Calculated properties

r2SCAN meta-GGA gives ordered Mg0.5Zn0.5 (Pmma, No. 51) a zinc 3d occupation number per atom of 10 and a normalized first moment of the occupied Zn 3d projected density of states about E_F of -7.68 eV.

r2SCAN meta-GGA predicts that Ba2Al3O6F (P-1) has a barium 5p occupation number per atom of 5.9, an occupied Ba 5p band centre relative to the VBM of -9.94 eV, an aluminum 3p occupation number per atom of 0.7, an occupied Al 3p band centre relative to the VBM of -2.69 eV, an oxygen 2p occupation number per atom of 5.3 and an occupied O 2p band centre relative to the VBM of -1.67 eV.